- LaZrNi$_{10}$ in Pmmm, no. 47: r²SCAN (remark: metallic, and in good metals electrons carry most of the heat) Pugh's ratio B/G 2.29, speed of sound (longitudinal) 5.57 km s⁻¹, transverse speed of sound 2.93 km s⁻¹, Debye-averaged speed of sound 3.27 km s⁻¹, Debye temp. 412 K, glass limit of κ$_{lat}$ 1.1 W/(m K)
- MnFe$_{3}$ in Pm-3n, no. 223: r²SCAN reflectivity at 450 nm 57 %, reflectivity at 550 nm 55 %, reflectivity at 633 nm 62 %, reflectivity at 650 nm 64 %
- URuB$_{4}$ in Cmmm, no. 65: r²SCAN largest on-site spin moment (sphere-integrated) 1.53 Bohr magnetons
- SrCo4In2Ge4 in I-42m: r²SCAN principal component of the electric field gradient at the strontium site -0.97 ×10²¹ V/m², Sr-site field-gradient asymmetry parameter 0.00, abs(C$_{Q}$) for Sr 7.18 MHz, highest pure quadrupole resonance frequency of strontium 1.20 MHz, principal component of the electric field gradient at the cobalt site -4.06 ×10²¹ V/m², Co-site field-gradient asymmetry parameter 0.01